Calculated properties

We ran PET-OMat-S (machine-learned potential) on the neutral point defect Sn_Bi (next to 1 Sn and 3 Zn) in ZnSnBi2 [R3m, #160] (28-atom cell, μi = μi(pure element)) and found that its defect formation energy is 0.2 eV.